First-principles data

Crystal  Case  Method  Remark  Result
α-cristobalite SiO$_{2}$(101) with 4.9 Q³ silanols/nm²  C atom (bonded to 2 H, O and C; one of 5 alike) of intact adsorbed Ta(OEt)5, surface concentration Γ = 0.61 nm⁻²  PBEsol ΔSCF on r2SCAN+rVV10 geometries  its lab check passed, but had no case like this  core-level C 1s binding energy (from the vacuum level of the adsorbate-free surface, calibrated to one measured line) 291.35 eV
B-doped wurtzite AlN with B on 16.7% of cation sites  (0001) growth plane, -3% biaxial strain, disorder represented by a single quasi-random Al$_{40}$B$_{8}$N$_{48}$ supercell  DFT-PBEsol  not checked against measurements  static permittivity perpendicular to c (at fixed strain) 8.34; static permittivity along c (at fixed strain) 12.08